First-principles data

MACE-MPA-0 (machine-learned potential) gives Sn3Si3GeC3 (Cm) (remark: doubtful: the cell and its end members may not have kept one structure) an energy of mixing from Sn3Si4C3 and Sn3Ge4C3 in the Cm structure of 25.54 meV/atom.
r2SCAN gives In2Ga2NSb3 (P3m1) a calculated band gap of 0.0 eV.
OFR2 predicts that TiTe (Pnma) has a density of states within about 0.4 eV of the Fermi level of 0.718 states/eV per atom.
PBEsol gives KCs2P (Fm-3m) (remark: without LO-TO splitting) a top optical phonon of 121 cm-1.
PBEsol predicts that TiNiIrSn (I-4m2) has a bulk modulus of 199 GPa.
PBEsol gives Si6CSn2Ge3 (C2) (+1.6% (001) biaxial strain, out-of-plane dimension fixed) a calculated band gap of 0.0 eV.
LAK gives La3AuAl3Si2 (P-62m) a density of states within about 0.2 eV of the Fermi level of 0.448 states/eV per atom.
PBEsol+D3(BJ) predicts that In2Al3PAs4 (I-4m2) has a volume of 24 Å³/atom.
AM05 gives Mn3Sn (Pm-3m) (remark: not the ground state; doubtful: it includes the strain energy of another functional's geometry) an energy of formation of 0.4 eV/atom.
HSE06 predicts that RhPdCu6 (P4/mmm) (remark: doubtful: it includes the strain energy of another functional's geometry) has an energy of formation of -0.1 eV/atom.
PBEsol predicts that TaWAs2 (Imm2) has a transverse speed of sound in a polycrystal of 2.852 km/s and an elastic Debye temperature of 371.7 K.
HSE06 gives AgZnAsO4 (I-4) a calculated band gap of 2.8 eV.
HSE06 predicts that VWIr2 (Cmmm) has a lowest optical phonon at the zone centre (negative if imaginary) of 99.98 cm⁻¹.
SOGGA gives BiTeF (P6_3mc) (+2% (0001) biaxial strain, out-of-plane dimension fixed) a mean electronic relative permittivity of 9.109 and a long-wavelength refractive index (mean over directions) of 3.018.
r2SCAN predicts that SnSi5 (I-4m2) (at 3 GPa) has a volume of 22 Å³/atom.
WC gives LaIrP (P6_3/mmc) (remark: doubtful: the average over energy may be far from the value at the Fermi level itself, and can even change the other way) a density of states within about 0.2 eV of the Fermi level of 0.831 states/eV per atom.
WC predicts that Sr2SnPbSi (Pm) has a density of states within about 0.2 eV of the Fermi level of 0.414 states/eV per atom.
rev-vdW-DF2 predicts that TaWCSe2 (P3m1) has a lowest optical phonon at the zone centre (negative if imaginary) of 103.5 cm⁻¹.
r2SCAN predicts that YPdRhGe2 (I-4m2) has a density of 8.310 g/cm³, a mean distance to the nearest neighbour of 2.605 Å, a lattice constant a of 4.147 Å, a lattice constant c of 10.30 Å and a mean distance from the Y site to its 16 nearest neighbours of 3.242 Å.
r2SCAN predicts that In4Al3NP6 (R3m) has a volume of 22 Å³/atom.
HSE06+BSE gives Cs2AsOF5 (I4mm) a binding energy of the lowest direct exciton of 3.064 eV and an energy of the lowest bright exciton of 2.378 eV.
r2SCAN predicts that ScZn2 (Fd-3m) has a phonon-limited resistivity at 300 K of 27 μΩ cm.
HSE06+D3 gives TeP2O6F2 (P-3) (-1% biaxial strain in the (0001) plane) a lattice constant a of 5.161 Å, a lattice constant c of 6.888 Å, a density of 3.381 g/cm³, a mean distance to the nearest neighbour of 1.574 Å, a shortest distance from Te to its first shell of neighbours of 2.135 Å and a longest distance from Te to its first shell of neighbours of 2.135 Å.
HSE06 predicts that CsLiMgO2 (C2/m) has a density of 4.231 g/cm³, a mean distance to the nearest neighbour of 2.187 Å, a lattice constant a of 10.91 Å, a lattice constant b of 3.478 Å, a lattice constant c of 8.910 Å and a β of the conventional cell of 114.4 °.